r2SCAN+U gives Ca2FePtO6 [P21/c] a Fe 3d orbital occupancy per atom of 5.7, a centroid of the occupied Fe 3d PDOS (E_F = 0) of -5.90 eV, a Pt 5d orbital occupancy per atom of 7.4, a centroid of the occupied Pt 5d PDOS (E_F = 0) of -4.34 eV, an O 2p orbital occupancy per atom of 5.1 and a centroid of the occupied O 2p PDOS (E_F = 0) of -2.86 eV.
r2SCAN+rVV10 gives K2PbPaS4 [No. 10] a K 3p orbital occupancy per atom of 6.0, a DOS-weighted average of E − E_VBM over occupied K 3p states of -14.71 eV, a Pb 6s orbital occupancy per atom of 1.9, a DOS-weighted average of E − E_VBM over occupied Pb 6s states of -7.68 eV, a Pb 6p orbital occupancy per atom of 1.5 and a Pa 6d orbital occupancy per atom of 2.3.
r2SCAN meta-GGA predicts that Y5PdAl4 [No. 123] has an Y 4d orbital occupancy per atom of 2.2, a centroid of the occupied Y 4d PDOS (E_F = 0) of -2.18 eV, a Pd 4d orbital occupancy per atom of 9.3, a centroid of the occupied Pd 4d PDOS (E_F = 0) of -3.38 eV, an Al 3p orbital occupancy per atom of 2.2 and a centroid of the occupied Al 3p PDOS (E_F = 0) of -2.24 eV.
r2SCAN meta-GGA predicts that BaAu4Zn2 [No. 139] has a Ba 5p orbital occupancy per atom of 6.0, a centroid of the occupied Ba 5p PDOS (E_F = 0) of -13.36 eV, an Au 5d orbital occupancy per atom of 9.8, a centroid of the occupied Au 5d PDOS (E_F = 0) of -4.55 eV, a Zn 3d orbital occupancy per atom of 10 and a centroid of the occupied Zn 3d PDOS (E_F = 0) of -7.51 eV.
r2SCAN meta-GGA gives YZrRu6B4 [No. 47] a B 2p orbital occupancy per atom of 2.4 and a centroid of the occupied B 2p PDOS (E_F = 0) of -4.02 eV.
r2SCAN meta-GGA gives YMg9Zn3 [No. 12] an Y 4d orbital occupancy per atom of 2.9, a centroid of the occupied Y 4d PDOS (E_F = 0) of -1.30 eV, a Zn 3d orbital occupancy per atom of 10 and a centroid of the occupied Zn 3d PDOS (E_F = 0) of -7.56 eV.
r2SCAN+rVV10 gives C3H12NNaO8P2 [P-1] a N 2p orbital occupancy per atom of 3.8, a DOS-weighted average of E − E_VBM over occupied N 2p states of -7.43 eV, a H 1s orbital occupancy per atom of 0.5 and a DOS-weighted average of E − E_VBM over occupied H 1s states of -6.40 eV.
r2SCAN meta-GGA predicts that Co3Pt13 [No. 38] has a Co 3d orbital occupancy per atom of 7.5, a centroid of the occupied Co 3d PDOS (E_F = 0) of -3.04 eV, a Pt 5d orbital occupancy per atom of 9.0 and a centroid of the occupied Pt 5d PDOS (E_F = 0) of -3.50 eV.
r2SCAN+U predicts that FeCm3O6 [No. 36] has a Fe 3d orbital occupancy per atom of 5.8, a DOS-weighted average of E − E_VBM over occupied Fe 3d states of -5.75 eV, a Cm 6d electron count per atom (filled states) of 1.2, an occupied Cm 6d band center relative to the VBM of -3.50 eV, a Cm 5f electron count per atom (filled states) of 7.1 and an occupied Cm 5f band center relative to the VBM of -1.18 eV.
r2SCAN meta-GGA predicts that Rh2GeP [No. 26] has a Rh 4d orbital occupancy per atom of 8.3, a centroid of the occupied Rh 4d PDOS (E_F = 0) of -3.36 eV, a Ge 4s orbital occupancy per atom of 1.4, a centroid of the occupied Ge 4s PDOS (E_F = 0) of -9.43 eV, a Ge 4p orbital occupancy per atom of 2.6 and a centroid of the occupied Ge 4p PDOS (E_F = 0) of -4.26 eV.
r2SCAN meta-GGA gives SrSnO3 [No. 148] a Sn 5s orbital occupancy per atom of 0.7, a DOS-weighted average of E − E_VBM over occupied Sn 5s states of -5.49 eV, a Sn 5p orbital occupancy per atom of 0.9, a DOS-weighted average of E − E_VBM over occupied Sn 5p states of -2.94 eV, an O 2p orbital occupancy per atom of 5.1 and a DOS-weighted average of E − E_VBM over occupied O 2p states of -1.43 eV.
r2SCAN+rVV10 gives K3Na3PbI8 [No. 166] a K 3p orbital occupancy per atom of 6.0, a DOS-weighted average of E − E_VBM over occupied K 3p states of -12.78 eV, a Pb 6s orbital occupancy per atom of 2.0, a DOS-weighted average of E − E_VBM over occupied Pb 6s states of -6.63 eV, a Pb 6p orbital occupancy per atom of 1.6 and an I 5p orbital occupancy per atom of 5.6.